First-principles data

## NiRhZn (P-3m1)
r2SCAN results
optical reflectivity R at 450 nm: 58 %
optical reflectivity R at 550 nm: 66 %
optical reflectivity R at 633 nm: 63 %
optical reflectivity R at 650 nm: 63 %

## Ni7GeSb2P2 (I4/mmm)
r2SCAN results
optical reflectivity R at 450 nm: 57 %
optical reflectivity R at 550 nm: 64 %
optical reflectivity R at 633 nm: 66 %
optical reflectivity R at 650 nm: 66 %

## SrScSi4 (Pbam)
r2SCAN results
optical reflectivity R at 450 nm: 49 %
optical reflectivity R at 550 nm: 51 %
optical reflectivity R at 633 nm: 55 %
optical reflectivity R at 650 nm: 57 %

## PdTi6N4 (Cmcm)
r2SCAN results
optical reflectivity R at 450 nm: 50 %
optical reflectivity R at 550 nm: 53 %
optical reflectivity R at 633 nm: 57 %
optical reflectivity R at 650 nm: 57 %